Computed values

With RPBE//r2SCAN+rVV10, we obtain for the etch step (*Si)GeCl3 → *SiCl + GeCl2(g) (GeCl2 leaving) on Si(111) with a monolayer of H (one on each outermost Si atom) (1.15 nm² slab model) (remark: not checked against measurements) a reaction energy (to the adsorbed products, before desorption) of -0.03 eV. With ωB97M-V/SMD//B3LYP-D4, we obtain for Al(OH)₂(H₂O)-NHAl(OH)₂(H₂O) (AlN cluster model) + HF + H₃O⁺ at TS1 of aqueous Al-N bond cleavage (3 further explicit waters, etchant at 1 mol/L, its parts already together, a path on which the metal first binds the new group; at this point: Al-F forms and H transfer) an Al–N(leaving group) Wiberg bond index of 0.47, a net atomic charge of the aluminum centre from intrinsic atomic orbitals of 1.53 e, an IAO partial charge of the leaving nitrogen atom of -1.05 e and an Al-F WBO (bond being formed) of 0.15. Calculations on gaseous Co(allyl)⁻ (quartet, anion of: (allyl)cobalt) with PBE0-D3(BJ)//ωB97X-D3(BJ) (remark: the doublet is spin-contaminated, so the true gap may differ much; a ground state's spin is unsure) yield an Eel(doublet) − Eel(quartet) of 0.22 eV. With LAK on r2SCAN geometries, we obtain for an O atom (of a hydroxyl; neighbours Ga at 1.97 Å (which has 4 O), In at 2.24 Å (5 O), Zn at 2.31 Å (5 O); H at 0.966 Å; 0.97 Å from the defect) at interstitial H (charge +1; as a hydroxyl; nearest metals Ga at 2.4 Å, In at 2.6 Å, Zn at 2.8 Å, Ga at 3.2 Å and Zn at 3.3 Å) in low-density amorphous InGaZnO₄ (4.75 g/cm³) (remark: such values missed their lab check; a learned potential made the glass) a ¹⁷O NMR quadrupolar coupling parameter C_Q of -7.49 MHz and an electric field gradient asymmetry parameter of 0.55. With PBE0-D3(BJ)//ωB97X-D3(BJ), we obtain for the gas-phase dissociation SiMeBr3 → SiMeBr2 + Br (remark: not checked against measurements) a bond dissociation energy at 0 K of 3.88 eV. Calculations on the 102 O atoms in amorphous mixed oxide of indium, gallium and zinc in the atomic proportions 3:2:1 (undefected host, quenched structure no. 2) with r2SCAN meta-GGA (remark: not checked against measurements; a learned potential made the glass) yield a standard deviation of per-atom O 1s binding-energy shifts in the initial-state approximation of 0.40 eV, a minimum minus mean O 1s binding energy in the initial-state approximation of -0.88 eV and a largest positive deviation of the initial-state O 1s core-electron binding energy (CEBE) from its mean over the atoms of 0.97 eV. Calculations on SiCl₄ on GaN(0001), top Ga atoms three-quarters OH-terminated and one-quarter H₂O-terminated (coverage 0.95 per nm², reacted: split into SiOCl3 (with O from the surface, unbound) and Cl (on Ga), 1 Si-Cl bond opened) with ωB97M-V//r2SCAN+rVV10 (remark: not checked against measurements; the slab has an unscreened polarization field; the surface is metastable, as it has a lower form; other products may be lower) yield a ΔE_ads, reactive, from the gas phase (exothermic < 0) of -1.62 eV. With r2SCAN-D4//ωB97X-D3(BJ), we obtain for gaseous AgI (name: silver monoiodide) (remark: includes a large, rough spin-orbit shift) a first vertical ionization energy of 8.72 eV. With r2SCAN+rVV10, we obtain for the reaction Si-N + HF → Si-F + H-N of one molecule with one Si-N bond in Si₄₄N₆₂H₂₆ model of a-SiN:H with 20% hydrogen content (at one 1.86 Å bond selected for low product energy, attacked Si coordinated by 4 N, leaving N by 3 Si, Si–N–Si angles of 120° and 128° to the breaking bond) (remark: barely checked against measurements; the glass is a bond-switching model; probably about 0.2 eV too low, to judge by coupled cluster on molecules) a transition state energy ETS (referenced to the free gas and pristine glass) of 0.75 eV and an energy barrier relative to the most stable pre-reaction complex at the bond of 0.71 eV. Calculations on the reaction N-TiCl3* + NH3 → N-TiCl2(NH2)* + HCl (co-reactant's ligand exchange; following N-H* + TiCl4 → N-TiCl3* + HCl; the grafted Ti is bonded to one N and two NH of the surface) on TiN(111), with a full layer of NH in the places of the next N (lateral cell area of 0.93 nm²) with transition-state theory on rev-vdW-DF2//r2SCAN+rVV10 (remark: r2SCAN+rVV10 missed its lab check on barriers; a lower path may exist; the products lie above the transition state) yield a log10 of the gas-surface reaction rate in s⁻¹ per free site at a reactant gas pressure of 1 Torr and 100 °C of -8.0, a log10 of the gas-surface reaction rate in s⁻¹ per free site at a reactant gas pressure of 1 Torr and 200 °C of -5.7, a log10 of the gas-surface reaction rate in s⁻¹ per free site at a reactant gas pressure of 1 Torr and 300 °C of -4.1, a log10 of the gas-surface reaction rate in s⁻¹ per free site at a reactant gas pressure of 1 Torr and 400 °C of -2.9, a log10 of the surface reaction rate constant in s⁻¹, starting from the adsorbed state, at 100 °C of -6.0 and a log10 of the surface reaction rate constant in s⁻¹, starting from the adsorbed state, at 200 °C of -2.0. Calculations on the surface reaction N(CH₃)₂(ads) + CH₃OH(ads) → HN(CH₃)₂(ads) + CH₃O(ads) on W(110) with rev-vdW-DF2 (remark: this method missed its lab check) yield an activation barrier from reactants adsorbed at infinite separation of 0.46 eV. Calculations on Co at a substitutional site (Co_C) in C in Fd3̄m, No. 227 with r2SCAN with HSE06 band edges (remark: less sure for a partly filled d or f shell; the host's gap may be too narrow; this method missed its lab check) yield a (+1/0) level relative to the valence band maximum of 2.18 eV, a (+1/0) level's depth below the conduction band minimum of 3.12 eV, a (0/-1) level relative to the valence band maximum of 3.54 eV, a (0/-1) level's depth below the conduction band minimum of 1.76 eV, a (-1/-2) level relative to the valence band maximum of 4.75 eV and a (-1/-2) level's depth below the conduction band minimum of 0.55 eV. With scalar-relativistic ωB97M-V, we obtain for an isolated pair of neutral F and Na atoms (lowest electronic state found, relative to the separate atoms) (remark: not checked against measurements) a pair potential V(r) at r = 0.1 Å of 7569.0 eV, a pair potential V(r) at r = 0.125 Å of 5309.5 eV, a pair potential V(r) at r = 0.15 Å of 3917.1 eV, a pair potential V(r) at r = 0.2 Å of 2367.6 eV, a pair potential V(r) at r = 0.25 Å of 1549.1 eV and a pair potential V(r) at r = 0.3 Å of 1047.2 eV. With transition-state theory on r2SCAN+rVV10, we obtain for the reaction Hf(NMe2)4 → Hf(NMe2)3* + NMe2* (Hf(NMe2)4 = tetrakis(dimethylamido)hafnium) at a full inhibitor layer of acetylacetone (enol) (bound by Hacac → C5H7O2* + ½ H2; 2.5 per nm²) on bare Ru(0001) surface (1.57 nm² surface unit cell, gas-phase pressure of 10 Pa) (remark: not checked against measurements; from a constrained structure, not a true saddle; other bonds change too; the inhibitors move aside, over an unknown barrier; with estimated vibrations) a common logarithm of the net per-site reaction rate in s⁻¹ at 150 °C, competition from other reactions ignored of -13.2, a common logarithm of the net per-site reaction rate in s⁻¹ at 250 °C, competition from other reactions ignored of -12.0 and a common logarithm of the net per-site reaction rate in s⁻¹ at 350 °C, competition from other reactions ignored of -11.1. Calculations on the oxidation of the Si–H bond in Si(OH)₂F-H by peracetic acid in aqueous solution (microsolvated by 3 additional H2O, etchant at 1 M, multistep oxidative route, not the lowest identified) with LC-ωPBE-D3(BJ)/SMD//B3LYP-D4 (remark: this method missed its lab check) yield a Gibbs free energy barrier at 25 °C (largest rise from the reactants or any preceding minimum) of 121.5 kJ mol⁻¹. With transition-state theory on rev-vdW-DF2//r2SCAN+rVV10, we obtain for the reaction Ru(tmm)(CO)3 → Ru(tmm)(CO)2* + CO* (Ru(tmm)(CO)3 = tricarbonyl(trimethylenemethane)ruthenium) at a full inhibitor layer of pyridine (bound by pyridine → C5H4N* + ½ H2; 4.7 per nm²) on bare Cu(111) surface (1.48 nm² surface unit cell, gas-phase pressure of 10 Pa) (remark: not checked against measurements; a higher saddle may lie on the way; a surface atom is drawn up, over an unknown barrier; an unconfirmed saddle; with estimated vibrations) a kB T² d ln k/dT for the reaction from the adsorbed state at 250 °C of 2.64 eV, a log10 of the rate constant from the adsorbed state in s⁻¹ at 250 °C of -12.4, a log10 of the back-reaction rate constant in s⁻¹ at 250 °C of 7.4 and a log10 of the site-normalised forward rate (s⁻¹) at 250 °C, reverse step neglected of -22.8.